First-principles data

Task: estimate the transition-state theory on RPBE//r2SCAN+rVV10 result for the reaction O-Zr(NMe2)3* + H2O → O-Zr(NMe2)2(OH)* + HNMe2 (co-reactant's ligand exchange; following O-H* + Zr(NMe2)4 → O-Zr(NMe2)3* + HNMe2; the grafted Zr is bonded to two O and one OH of the surface) on hydroxylated monoclinic HfO2(001), with 7.6 bridging OH per nm² (1.06 nm² cell) (remark: r2SCAN+rVV10 missed its lab check on barriers; a higher saddle may lie on the way; a lower path may exist; the barrier may be largely the molecule's release from another site).
Answer: common logarithm of the reaction rate in s⁻¹ per open site under 1 Torr of reactant gas at 100 °C -9.3, common logarithm of the reaction rate in s⁻¹ per open site under 1 Torr of reactant gas at 200 °C -6.9, common logarithm of the reaction rate in s⁻¹ per open site under 1 Torr of reactant gas at 300 °C -5.4 and common logarithm of the reaction rate in s⁻¹ per open site under 1 Torr of reactant gas at 400 °C -4.2